1. the reaction Rh(MeCp)(chd)* → Rh(chd)* + (MeCp)* on Rh(111) precovered with 5.7 NH per nm², 1.57 nm² cell, chd: 1,3-cyclohexadiene: harmonic transition-state theory on optB88-vdW//rev-vdW-DF2 (remark: the same calculation in rev-vdW-DF2 missed its lab check on clean surfaces' barriers; the barrier may be far too high, as the path may not begin at the reactant's lowest pose; DFT didn't follow the whole path; may be too fast, as any rise to the separated fragments isn't counted) log10 of the forward rate constant in s⁻¹ at 200 °C -3.0, log10 of the forward rate constant in s⁻¹ at 300 °C -0.3, log10 of the forward rate constant in s⁻¹ at 400 °C 1.5, base-10 logarithm of the reaction probability per incident gas molecule at 300 °C, if not blocked by the layer -9.2